Calculated properties

otherwise H-terminated Si(001)-(2×1), reaction Si4H10(g) → Si2H5* + Si2H5* (dissociative adsorption) at the two atoms of one dimer (bare Si and bare Si), lateral cell area of 2.36 nm² by RPBE//r2SCAN+rVV10 (remark: not checked against measurements) -> reactant adsorption energy (negative if bound) 0.33 eV, energy of reaction, from isolated reactants to product -1.57 eV
CaBe2Ge2-type Pd2SrSb2, crystal structure from r2SCAN by r2SCAN + SOC + Boltzmann transport with a constant mean free path (remark: not checked against measurements) -> Δρ⊥/ρ0 (orbital, averaged over three axes, Bλ = 100 T·nm) 2.9 %, Δρ⊥/ρ0 (orbital, averaged over three axes, Bλ = 1000 T·nm) 58 %, relative resistivity change from orbital motion in a longitudinal magnetic field, averaged over three axes at Bℓ = 100 T nm 1.1 %, relative resistivity change from orbital motion in a longitudinal magnetic field, averaged over three axes at Bℓ = 1000 T nm 13 %
SiHN(C(CH3)(NCH(CH3)2))(CH(CH3)2) adsorbed on Ni/Si-terminated NiSi(010) (axes b < a < c) by optB88-vdW//rev-vdW-DF2 (remark: the same calculation in rev-vdW-DF2 missed its lab check) -> formation energy with CH4(g), NH3(g), SiH4(g) and H2(g) as reference species 4.19 eV
bare hexagonal La2O3(0001), top La atom (originally bonded to 6 O) carrying 2 acac (the surface has 2 H on its O atoms), 1.20 nm² cell by r2SCAN+rVV10 (remark: crowded by its periodic images) -> Bader partial charge on the lanthanum atom 2.17 e, Σq_Bader over the ligands -1.70 e, outward movement of the La atom 0.16 Å, minimum bond length of the La atom to the surface 2.37 Å, Nb(La–surface), remaining 5
bare Ru(0001), full inhibitor layer of (3-aminopropyl)triethoxysilane (bound by APTES → SiC9H22NO3* + ½ H2), 1.57 nm² cell, 1.3 molecules per nm² by rev-vdW-DF2//r2SCAN+rVV10 (remark: r2SCAN+rVV10 missed its lab check on layers' densities and losses) -> average reaction energy per molecule -2.12 eV, reaction energy for reinstating the most weakly bound molecule in the layer -1.79 eV
a (110) superlattice of perovskite SrTiO3 and SrZrO3, 1 and 1 cation planes in turn, stress-free, space group P21, pseudocubic axes a ≤ b by PBEsol on r2SCAN+rVV10 geometries (remark: not checked against measurements) -> avg. Sr Born effective charge (BEC, aa component) 2.51 e, mean strontium dynamical effective charge along the b axis 2.53 e, Born effective charge along c averaged over all Sr ions 2.53 e, avg. Zr Born effective charge (BEC, aa component) 6.41 e, mean zirconium dynamical effective charge along the b axis 6.38 e, Born effective charge along c averaged over all Zr ions 5.94 e
single gas-phase pair of neutral K and Ta atoms, lowest electronic state found, interaction energy divided by the bare nuclear Coulomb repulsion by scalar-relativistic r2SCAN (remark: not checked against measurements; lacks spin-orbit coupling, which matters here) -> interatomic screening function at 2.8 Å separation -9.3e-05
gas-phase dissociative electron attachment e⁻ + TiCl(NMe2)2 → Ti(NMe2)2⁻ + Cl by r2SCAN-D4//ωB97X-D3(BJ) (remark: not checked against measurements) -> 0 K thermochemical limit for the reaction 4.95 eV
the reaction Mo(NH2)F6* → Mo(HF)(NH)F5* on Mo/N-terminated β-Mo2N(001) by harmonic transition-state theory on RPBE//rev-vdW-DF2 (remark: a bond is so stretched that an adsorbate may be little more than its pieces; only an estimate, as no saddle converged) -> common logarithm of the rate constant of the back reaction in s⁻¹ at 300 °C 6.6
TaTiN2 (space group I4_1/amd), vacancy-assisted Ru migration, ordered compound, not a random alloy, X_N–V_N pair (X = migrating atom) by DFT-r2SCAN (remark: this method missed its lab check) -> extrinsic diffusion activation energy (fixed vacancy concentration) 1.54 eV
amorphous InGaZnO4 (cooled at 3 K/ps), O atom (bonded to 1 In, 1 Ga and 1 Zn; to 2 In, 1 Ga and 1 Zn without the defect; 2.02 Å from the defect) at an O vacancy (charge +2; the missing O was bonded to 2 In, 1 Ga and 1 Zn; nearest metals In at 2.0 Å, Zn at 2.1 Å, Ga at 2.3 Å, In at 2.8 Å and In at 2.8 Å) by LAK on r2SCAN geometries (remark: such values missed their lab check; a learned potential made the glass; includes a lasting rearrangement of the glass) -> ¹⁷O C_Q -2.43 MHz
TiAl3 (space group I4/mmm), point defect Ni_{Al}, Al site, Wyckoff position 4d, Al3Ti-type (D0_22) by LAK + defect scattering theory (remark: not checked against measurements) -> Δρ0,avg/c in the dilute limit 17.5 μΩ cm per at.%
thermal ALD of Mo on Mo(110) using MoF5 and NH3, doses: 10 Pa for 2 s then 100 Pa for 10 s, with 5 s purges by a mean-field microkinetic model on RPBE//rev-vdW-DF2 (worse than guessing on published processes) (remark: this model missed its lab check; no growth of Mo; that may be false, as this functional puts deposition too far uphill) -> net number of Mo atoms deposited per unit area per cycle at 100 °C 0.00 atoms/nm², net number of Mo atoms deposited per unit area per cycle at 200 °C 0.00 atoms/nm²
MoBr2 (space group Cmce) by rev-vdW-DF2 -> V/N 29 Å^3/atom
TiSi2 (space group Fddd), C54 structure, axes b < a < c, in tension along [001], other stresses relaxed by DFT-r2SCAN -> dilatation at 1% applied strain in tension 0.7 %, dilatation at 2.5% applied strain in tension 1.8 %, dilatation at 5% applied strain in tension 3.5 %, dilatation at 7.5% applied strain in tension 5.4 %
the gas-phase reaction Pb(OMe)2 → PbH(OMe) + HCHO by transition-state theory on ωB97M-V (remark: not checked against measurements; the saddle lies below the separated products) -> log10 of the high-pressure-limit unimolecular rate constant k∞ in s⁻¹ at 200 °C -0.9, log10 of the high-pressure-limit unimolecular rate constant k∞ in s⁻¹ at 300 °C 1.6, log10 of the high-pressure-limit unimolecular rate constant k∞ in s⁻¹ at 400 °C 3.4